crystal; symmetry; functional; total magnetic moment per atom [μB per atom]; expt.
Co; Fm-3m; PBE+rVV10L; 1.67; saturation moment per atom 1.7 μB (fcc, bulk phase value)
titanium iridium bromide TiIrBr6; C2/c, monoclinic; PBE+rVV10L; 0.12; -